DFT results

Q: What does HSE06 ΔSCF on r2SCAN+rVV10 geometries give for a C atom (in C6H10; bonded to 2 H and 2 C; one of 2 alike) of reacted 3-hexyne (turned into C7H13 (with CH3 from the slab, on Si)) on (101)-oriented α-cristobalite SiO$_{2}$ with surface concentrations of 2.4 × 10¹⁴ OSi(CH3)3/cm² and 2.4 × 10¹⁴ OH/cm² (surface concentration Γ = 0.61 nm⁻²) (remark: not checked against measurements; one of several forms of this termination; other products may be lower)?
A: The core-level C 1s binding-energy shift (relative to C bonded to 2 H and 2 C in gaseous hexyne) is -2.11 eV.